Calculated properties

1. CoSi2 (Fm-3m), Os migration by the interstitial mechanism: PBEsol on r2SCAN geometries (remark: not checked against measurements) activation energy for migration in three dimensions 2.75 eV, highest saddle-point energy along the Os diffusion path relative to bulk Os 3.05 eV
2. zinc-blende AlAs (F-43m), In migration by the interstitial mechanism, path: the lowest for long-range travel, charge +1: HSE06 (remark: not checked against measurements) diffusion energy barrier 0.60 eV
3. zinc-blende ZnS (F-43m), In migration by the interstitial mechanism, path: the lowest for long-range travel, charge +1: HSE06 (remark: not checked against measurements) diffusion energy barrier 0.28 eV
4. TiTaN2 (#141), vacancy-mediated germanium diffusion, ordered compound, not a random alloy, X_N–V_N pair (X = migrating atom): r²SCAN (remark: not checked against measurements; activation energies built on it missed their lab check) activation energy for migration within the (001) plane 2.66 eV, upper bound on the barrier to 3D long-range migration, E_m 2.86 eV, highest transition-state energy among the impurity hops, referenced to the ground-state impurity–vacancy complex 2.66 eV
5. Ni2Al3 (#164), vacancy-mediated lanthanum diffusion, substitutional on the Al site, paired with V_Al: PBEsol on r2SCAN geometries (remark: not checked against measurements; activation energies built on it missed their lab check) activation energy for migration within the (001) plane 2.74 eV, upper bound on the barrier to 3D long-range migration, E_m 3.46 eV, highest transition-state energy among the impurity hops, referenced to the ground-state impurity–vacancy complex 2.74 eV
6. TiB2 (#191), vacancy-mediated manganese diffusion, substitutional on the Ti site, paired with V_Ti: RPBE on r2SCAN geometries (remark: not checked against measurements; activation energies built on it missed their lab check) activation energy for migration within the (001) plane 5.28 eV, upper bound on the barrier to 3D long-range migration, E_m 8.31 eV, highest transition-state energy among the impurity hops, referenced to the ground-state impurity–vacancy complex 3.35 eV
7. MoC (#187), diffusion of interstitial tungsten: RPBE on r2SCAN geometries (remark: not checked against measurements) activation energy for migration in three dimensions 3.55 eV, highest saddle-point energy along the W diffusion path relative to bulk W 12.23 eV, relative energy of the true interstitial configuration, referenced to the most stable configuration with the atom on a host site 0.67 eV, activation energy for migration as a true interstitial, with no stop on a host atom's site 2.93 eV
8. RuSi (#221), vacancy-mediated germanium diffusion, substitutional on the Si site, paired with V_Si: RPBE on r2SCAN geometries (remark: not checked against measurements; activation energies built on it missed their lab check) activation energy for migration in three dimensions 1.76 eV, highest transition-state energy among the impurity hops, referenced to the ground-state impurity–vacancy complex 1.71 eV